monoclinic CsTlZrF8 (space group C2/c)
functional: r²SCAN
self-trapped hole (STH) binding energy: 1.82 eV
position of the hole polaron level relative to the valence band edge: 3.87 eV

K2MoO(O2)F4 (space group Cmc21)
functional: r2SCAN+rVV10
self-trapped hole (STH) binding energy: 1.46 eV
position of the hole polaron level relative to the valence band edge: 3.04 eV